| Formula | Symmetry | Case | Theory | Remark | Result |
|---|---|---|---|---|---|
| 3C-silicon carbide | F4̄3m, cubic | nearest-neighbor Hᵢ–C_Si pair, 3C polytype, charge 0, C3v symmetry, local vibrational mode: the 3rd highest of 5, mostly of atoms other than the defect's H and C, degenerate, in a phonon gap | DFT (r2SCAN) | its lab check passed, but had no case like this | harmonic wavenumber 723 cm-1 |
| bare Co(0001) | - | ordered monolayer of the alcohol C18H38O (R-OH → RO* + ½ H2, R = octadecyl), 4.76 molecules per nm², 1 per cell | rev-vdW-DF2 | this kind of calculation missed its lab check; such tilts were far too large | tilt of the tails from the surface normal 35 degrees |
| reaction Ni(CH2CHCH2)(Cp)* + H* → Ni(CH2CHCH2)* + CpH* on Ni/Si-terminated NiSi(010) (axes b < a < c) | - | - | r²SCAN+rVV10//rev-vdW-DF2 | this method puts whole depositions too far uphill | reaction energy (each species adsorbed separately) -1.93 eV |
| diamond cubic silicon | Fd3̄m, cubic | nearest-neighbor S_Si–Bi_Si pair, 0 charge state, S = 1/2, symmetry close to Cs | DD-PBE0 on HSE06 geometries | probably depends on the cell's size | net spin on all the Bi atoms 0.01 electrons; net spin on all the S atoms 0.04 electrons; net spin on all the Si atoms 0.96 electrons |